Calculated properties

- Al3 Au1 Ca3 Ge2 (P$\bar{6}$2m): r2SCAN+SOC electronic density of states near the Fermi level (within about 0.2 eV) 0.137 states/eV per atom
- C1 N3 Nb1 Ta3 (P3m1): HSE06 electronic density of states near the Fermi level (within about 0.2 eV) 0.248 states/eV per atom
- TiCoSi (P4/nmm), at 10 GPa: r2SCAN electronic density of states near the Fermi level (within about 0.2 eV) 0.712 states/eV per atom
- Co1 Ni1 Sc2 Zn2 Zr2 (I4mm), 8 GPa: LDA (remark: doubtful: the average over energy may be far from the value at the Fermi level itself, and can even change the other way) electronic density of states near the Fermi level (within about 0.2 eV) 0.824 states/eV per atom
- Al1 Co1 Pt1 Ti1 (I$\bar{4}$m2): r2SCAN-L (remark: doubtful: the average over energy may be far from the value at the Fermi level itself, and can even change the other way) electronic density of states near the Fermi level (within about 0.2 eV) 0.429 states/eV per atom
- As2 Sc3 Zr1 (P$\bar{4}$m2): MS2 electronic density of states near the Fermi level (within about 0.2 eV) 0.757 states/eV per atom
- Al1 Hf1 V1 (P4/nmm), keeping the HfVGa lattice: WC electronic density of states near the Fermi level (within about 0.2 eV) 0.902 states/eV per atom
- Ir1 Mo3 (Pm$\bar{3}$n), +2% uniaxial strain parallel to [111]: TPSS electronic density of states near the Fermi level (within about 0.2 eV) 1.155 states/eV per atom